r²SCAN+rVV10 predicts that the reaction O-[C8H11O2Si]* + HfCp(NMe2)3 → O-Hf(C5H5)(NMe2)2* + [C8H11O2Si]NMe2 (HfCp(NMe2)3 = (cyclopentadienyl)tris(dimethylamido)hafnium) at a full inhibitor layer of trimethoxy(phenyl)silane (bound by SiPh(OMe)3 + H* → SiC8H11O2* + CH4O; 2.1 per nm²), less one molecule per cell, on amorphous SiO2 with 4.1 OH/nm² (in-plane cell area 1.45 nm²) (remark: an unconfirmed saddle; one patch of a glass that a learned potential made; the reference layer relaxed to a lower form; the slab has a lower form) has a Bader partial charge on the reacting O atom in the transition-state structure of -1.58 e, a Bader partial charge on the reacting Si atom in the transition-state structure of 3.17 e, a Bader partial charge on the reacting Hf atom in the transition-state structure of 2.40 e and a Bader partial charge on the reacting N atom in the transition-state structure of -1.45 e. r²SCAN+rVV10 gives the reaction O-H* + Ru(EtCp)2 → O-Ru(EtCp)* + EtCpH (Ru(EtCp)2 = bis(ethylcyclopentadienyl)ruthenium) at a full inhibitor layer of butanal (bound by butanal + H* → C4H9O*; 3.0 per nm²), less one molecule per cell, on hydroxylated monoclinic ZrO2(-111), with 4.5 bridging OH per nm² (1.33 nm² cell) (remark: an unconfirmed saddle) a Bader partial charge on the reacting O atom in the transition-state structure of -1.25 e, a Bader partial charge on the reacting H atom in the transition-state structure of 0.10 e, a Bader partial charge on the reacting Ru atom in the transition-state structure of 0.81 e and a Bader partial charge on the reacting C atom in the transition-state structure of 0.00 e. r²SCAN+rVV10 predicts that the reaction [C5H6O2]H* + Ru(EtCp)2 → [C5H6O2]Ru(EtCp)* + EtCpH (Ru(EtCp)2 = bis(ethylcyclopentadienyl)ruthenium) at a full inhibitor layer of acetylacetone (enol) (bound by Hacac → C5H7O2* + ½ H2; 2.5 per nm²) on clean (0001) surface of ruthenium (in-plane cell area 1.57 nm²) has a Bader partial charge on the reacting O atom in the transition-state structure of -1.17 e, a Bader partial charge on the reacting H atom in the transition-state structure of 0.45 e, a Bader partial charge on the reacting Ru atom in the transition-state structure of 0.75 e and a Bader partial charge on the reacting C atom in the transition-state structure of -0.19 e. r²SCAN+rVV10 predicts that the reaction O-H* + MoO2Cl2 → O-MoO2Cl* + HCl at a full inhibitor layer of bis(dimethylamino)dimethylsilane (bound by SiMe2(NMe2)2 + H* → SiC4H12N* + C2H7N; 2.0 per nm²) on β-Si3N4(0001) with surface group densities of 6.0 nm⁻² (OH) and 6.0 nm⁻² (NH) (in-plane cell area 1.50 nm²) (remark: an unconfirmed saddle; the slab has a lower form) has a Bader partial charge on the reacting O atom in the transition-state structure of -1.41 e, a Bader partial charge on the reacting H atom in the transition-state structure of 0.51 e, a Bader partial charge on the reacting Mo atom in the transition-state structure of 2.57 e and a Bader partial charge on the reacting Cl atom in the transition-state structure of -0.59 e. r²SCAN+rVV10 predicts that the reaction O-[C3H9Si]* + Hf(NMe2)4 → O-Hf(NMe2)3* + [C3H9Si]NMe2 (Hf(NMe2)4 = tetrakis(dimethylamido)hafnium) at a full inhibitor layer of (diethylamino)trimethylsilane (bound by SiMe3(NEt2) + H* → SiC3H9* + C4H11N; 2.5 per nm²), less one molecule per cell, on amorphous HfO2 with 6.7 OH per nm² (1.19 nm² cell) (remark: an unconfirmed saddle; one patch of a glass that a learned potential made; other bonds change too) has a Bader partial charge on the reacting O atom in the transition-state structure of -1.54 e, a Bader partial charge on the reacting Si atom in the transition-state structure of 2.93 e, a Bader partial charge on the reacting Hf atom in the transition-state structure of 2.46 e and a Bader partial charge on the reacting N atom in the transition-state structure of -1.28 e. r²SCAN+rVV10 gives the reaction C4H12NOSi* + H2 → C4H13NOSi + H* at a full inhibitor layer of bis(dimethylamino)dimethylsilane (bound by SiMe2(NMe2)2 + H* → SiC4H12N* + C2H7N; 1.4 per nm²) on Cu2O(100) with 5.6 bridging OH per nm² (a model of copper's native oxide) (1.43 nm² cell) a Bader partial charge on the reacting O atom in the transition-state structure of -1.46 e. r²SCAN+rVV10 gives the reaction O-H* + MoO2Cl2 → O-MoO2Cl* + HCl at a full inhibitor layer of butyl(dimethylamino)dimethylsilane (bound by SiMe2(nBu)(NMe2) + H* → SiC6H15* + C2H7N; 2.7 per nm²) on amorphous Al2O3 with 7.2 OH per nm² (1.11 nm² cell) (remark: one patch of a glass that a learned potential made; the slab has a lower form) a Bader partial charge on the reacting O atom in the transition-state structure of -1.38 e, a Bader partial charge on the reacting H atom in the transition-state structure of 0.43 e, a Bader partial charge on the reacting Mo atom in the transition-state structure of 2.62 e and a Bader partial charge on the reacting Cl atom in the transition-state structure of -0.47 e. r²SCAN+rVV10 gives the reaction O-H* + Hf(MeCp)2Me(OMe) → O-Hf(MeCp)2(OMe)* + CH4 (Hf(MeCp)2Me(OMe) = methoxo(methyl)bis(methylcyclopentadienyl)hafnium) on amorphous Ta2O5 with 4.7 OH/nm² (in-plane cell area 1.27 nm²) (remark: one patch of a glass that a learned potential made; the slab has a lower form) a Bader partial charge on the reacting O atom in the transition-state structure of -1.26 e, a Bader partial charge on the reacting H atom in the transition-state structure of 0.54 e, a Bader partial charge on the reacting Hf atom in the transition-state structure of 2.31 e and a Bader partial charge on the reacting C atom in the transition-state structure of -0.47 e. r²SCAN+rVV10 predicts that the reaction Ti(NMe2)4 → Ti(NMe2)3* + NMe2* (Ti(NMe2)4 = tetrakis(dimethylamido)titanium) on amorphous TiO2 with 4.1 OH/nm² (in-plane cell area 1.46 nm²) (remark: one patch of a glass that a learned potential made) has a Bader partial charge on the reacting O atom in the transition-state structure of -1.22 e and a Bader partial charge on the reacting N atom in the transition-state structure of -1.19 e.